Crystal, Space group, System, Functional, Remark, Result
PbLa2I2, P-3m1, "sheet, thickness of 3 layers", r²SCAN+D3(BJ), -, electron band mass 0.30 mₑ
AlGa3InN5, R3m, "neutral In-on-Ga antisite defect (site 3 of 3), 40-atom supercell, referenced to the pure elements", AM05, doubtful: it includes the strain energy of another functional's geometry, formation enthalpy 1.68 eV